Calculations on a (110) thin film of Sc₅GeS₄ (~12 Å slab cut parallel to {210} of the cubic parent structure, with Lu occupying the outermost Sc sites) with HSE06 hybrid DFT yield a work function of 2.22 eV. With DFT (PBEsol), we obtain for SrAu₄ZnIn (100) (space group I4̄m2) (slab thickness = 3.5 Å) (remark: doubtful) a work function of 4.91 eV. Calculations on Zr₄NbPd₃ (110) (space group P4/mmm) (slab thickness = 12.0 Å) with r2SCAN+D3(BJ) yield a work function of 3.87 eV. With v2-sregTM, we obtain for CaPtP (112̄0) (space group P6̄m2) (slab thickness = 22.1 Å) a work function of 3.99 eV.